First-principles data

Q: What does r2SCAN give for LaCu5P3 (#63)?
A: The mean interband ε2 from 800 to 2500 nm is 17.

Task: estimate the r2SCAN result for Sc4Co3Ga16 (#123).
Answer: mean interband ε2 from 800 to 2500 nm 37

Q: What does r2SCAN give for Ti3Si (I4/mmm)?
A: The mean interband ε2 from 800 to 2500 nm is 46.

Q: What does r2SCAN give for Ti2NiP (#11)?
A: The mean interband ε2 from 800 to 2500 nm is 38.

Q: What does r2SCAN give for TiNiB4 (P6/mmm)?
A: The mean interband ε2 from 800 to 2500 nm is 39.

Q: What does r2SCAN give for Tm2Mo2C3 (C2/m)?
A: The mean interband ε2 from 800 to 2500 nm is 27.

Task: estimate the r2SCAN result for Ca3Ga2Ge3 (#63).
Answer: mean interband ε2 from 800 to 2500 nm 18

Task: estimate the r2SCAN result for Zr2Pd4Al3 (#12).
Answer: mean interband ε2 from 800 to 2500 nm 34